Computed values

formula; symmetry; system; theory; remark; result
rutile GeO2; P42/mnm; Au on Ge's site, charge -1, spin 1, about D2h symmetry, nucleus: O with 2 Ge at 1.81 Å and 1 Au at 2.07 Å, 2.07 Å from the atom with the most spin, mean of 2 alike; DD-PBE0 on HSE06 geometries; -; "¹⁷O hyperfine coupling (A_xx + A_yy + A_zz)/3 -71.6 MHz; ¹⁷O dipolar hyperfine coupling T (A∥ = a_iso + 2T) -10.2 MHz; ¹⁷O quadrupole coupling constant 8.31 MHz; net unpaired spin inside the atomic Voronoi polyhedron 0.120 electrons"
monoclinic ZrO2; P21/c; La on Zr's site next to Y on Zr's site, charge -1, spin 1/2, about C1 symmetry, nucleus: O with 1 O at 2.14 Å, 3 Zr at 2.21 to 2.25 Å and 1 Y at 2.48 Å, 2.14 Å from the atom with the most spin; PBEsol on HSE06 geometries; this charge is never the stable one; "¹⁷O hyperfine coupling (A_xx + A_yy + A_zz)/3 -47.2 MHz; ¹⁷O dipolar hyperfine coupling T (A∥ = a_iso + 2T) -56.9 MHz; ¹⁷O quadrupole coupling constant -5.25 MHz; net unpaired spin inside the atomic Voronoi polyhedron 0.365 electrons"
theta-Al2O3; C2/m; vacancy of O next to a vacancy of O, charge +1, spin 1/2, on the O site with 3 Al at a mean 1.83 Å and the O site with 3 Al at a mean 1.79 Å, about C1 symmetry, nucleus: O with 3 Al at 1.76 to 1.84 Å, 3.47 Å from the atom with the most spin; r2SCAN on HSE06 geometries; "this charge is never the stable one; in a test radical the isotropic part was over 25% off the all-electron value"; "¹⁷O hyperfine coupling (A_xx + A_yy + A_zz)/3 -17.0 MHz; ¹⁷O dipolar hyperfine coupling T (A∥ = a_iso + 2T) -2.88 MHz"
rutile TiO2; P42/mnm; Cr on Ti's site, charge 0, spin 1, about C2 symmetry, nucleus: O with 1 Cr at 1.76 Å and 2 Ti at 2.09 Å, 1.76 Å from the atom with the most spin; PBEsol on HSE06 geometries; -; "¹⁷O hyperfine coupling (A_xx + A_yy + A_zz)/3 5.02 MHz; ¹⁷O dipolar hyperfine coupling T (A∥ = a_iso + 2T) 6.57 MHz; ¹⁷O quadrupole coupling constant 2.23 MHz; net unpaired spin inside the atomic Voronoi polyhedron -0.044 electrons"
orthorhombic hafnium dioxide; Pca2_1; complex of N incorporated on the O sublattice and Sr incorporated on the Hf sublattice (N_{O}–Sr_{Hf}), charge 0, spin 1/2, on the O site with 3 Hf at a mean 2.10 Å, about C1 symmetry, nucleus: O with 3 Hf at 2.06 to 2.15 Å, 2.65 Å from the atom with the most spin; DD-PBE0 on HSE06 geometries; the electron may be partly the host's own; "¹⁷O hyperfine coupling (A_xx + A_yy + A_zz)/3 -12.1 MHz; ¹⁷O dipolar hyperfine coupling T (A∥ = a_iso + 2T) -5.60 MHz; ¹⁷O quadrupole coupling constant 2.42 MHz; net unpaired spin inside the atomic Voronoi polyhedron 0.032 electrons"
monoclinic gallia; -; Ag incorporated on the Ga sublattice (Ag_{Ga}), charge 0, spin 1, on the Ga site with 6 O at a mean 2.00 Å, about Cs symmetry, nucleus: O with 3 Ga at 1.87 to 2.08 Å and 1 Ag at 2.12 Å, 2.12 Å from the atom with the most spin; DD-PBE0 on HSE06 geometries; -; "¹⁷O hyperfine coupling (A_xx + A_yy + A_zz)/3 -31.6 MHz; ¹⁷O dipolar hyperfine coupling T (A∥ = a_iso + 2T) -16.3 MHz; ¹⁷O quadrupole coupling constant 2.05 MHz; net unpaired spin inside the atomic Voronoi polyhedron 0.184 electrons"
wurtzite ZnO; P63mc; Na on Zn's site next to a vacancy of O, charge 0, spin 1/2, about Cs symmetry, nucleus: O with 4 Zn at 1.93 to 1.99 Å, 1.93 Å from the atom with the most spin, mean of 2 alike; r2SCAN on HSE06 geometries; "this charge is never the stable one; in a test radical the isotropic part was over 25% off the all-electron value"; "¹⁷O hyperfine coupling (A_xx + A_yy + A_zz)/3 -22.8 MHz; ¹⁷O dipolar hyperfine coupling T (A∥ = a_iso + 2T) -5.29 MHz"
hexagonal lanthanum(III) oxide; -; complex of Al incorporated on the La sublattice and a vacant O site (Al_{La}–Va_{O}), charge -1, spin 1/2, on the O site with 4 La at a mean 2.39 Å, about Cs symmetry, nucleus: O with 4 La at 2.33 to 2.43 Å, 2.43 Å from the atom with the most spin, mean of 2 alike; DD-PBE0 on HSE06 geometries; -; "¹⁷O hyperfine coupling (A_xx + A_yy + A_zz)/3 -2.25 MHz; ¹⁷O dipolar hyperfine coupling T (A∥ = a_iso + 2T) -3.92 MHz; ¹⁷O quadrupole coupling constant 1.02 MHz; net unpaired spin inside the atomic Voronoi polyhedron 0.078 electrons"
quartz (silicon dioxide); P3_221; complex of Hf incorporated on the Si sublattice and Cu at an interstitial site (Hf_{Si}–Cu_{i}), charge 0, spin 1/2, about C1 symmetry, nucleus: O with 2 Si at 1.63 to 1.64 Å and 1 Cu at 2.17 Å, 2.17 Å from the atom with the most spin; DD-PBE0 on HSE06 geometries; this charge is never the stable one; "¹⁷O hyperfine coupling (A_xx + A_yy + A_zz)/3 -21.4 MHz; ¹⁷O dipolar hyperfine coupling T (A∥ = a_iso + 2T) -1.86 MHz; ¹⁷O quadrupole coupling constant -5.27 MHz; net unpaired spin inside the atomic Voronoi polyhedron 0.016 electrons"
bixbyite yttrium(III) oxide; -; Zn incorporated on the Y sublattice (Zn_{Y}), charge +2, spin 3/2, on the Y site with 6 O at a mean 2.28 Å, about C3 symmetry, nucleus: O with 4 Y at 2.26 to 2.31 Å, 2.82 Å from the atom with the most spin, mean of 3 alike; PBEsol on HSE06 geometries; "a lower, rearranged state exists; the ground state is unsure"; "¹⁷O hyperfine coupling (A_xx + A_yy + A_zz)/3 -0.86 MHz; ¹⁷O dipolar hyperfine coupling T (A∥ = a_iso + 2T) -3.13 MHz; ¹⁷O quadrupole coupling constant -0.75 MHz; net unpaired spin inside the atomic Voronoi polyhedron 0.062 electrons"
orthorhombic disilicon dinitride oxide; Cmc2_1; complex of B incorporated on the Si sublattice and P incorporated on the Si sublattice (B_{Si}–P_{Si}), charge -1, spin 1/2, about C1 symmetry, nucleus: O with 1 Si at 1.63 Å and 1 P at 1.65 Å, 1.65 Å from the atom with the most spin; hybrid DFT (HSE06); this charge is never the stable one; "¹⁷O hyperfine coupling (A_xx + A_yy + A_zz)/3 -127 MHz; ¹⁷O dipolar hyperfine coupling T (A∥ = a_iso + 2T) -14.7 MHz; ¹⁷O quadrupole coupling constant -7.16 MHz; asymmetry parameter η 0.44; net unpaired spin inside the atomic Voronoi polyhedron 0.110 electrons; s-projected spin magnetization within the atom's PAW sphere 0.014 electrons"
ordered Hf0.5Zr0.5O2; Pc; complex of F incorporated on the O sublattice and La incorporated on the Hf sublattice (F_{O}–La_{Hf}), polar orthorhombic phase, Hf and Zr in alternate (001) planes, charge -1, spin 1/2, on the O site with 1 Hf and 2 Zr at a mean 2.11 Å, about C1 symmetry, nucleus: O with 2 Zr at 2.14 to 2.15 Å and 2 Hf at 2.14 to 2.19 Å, 2.15 Å from the atom with the most spin; r2SCAN on HSE06 geometries; in a test radical the isotropic part was over 25% off the all-electron value; "¹⁷O hyperfine coupling (A_xx + A_yy + A_zz)/3 -9.02 MHz; ¹⁷O dipolar hyperfine coupling T (A∥ = a_iso + 2T) -7.10 MHz"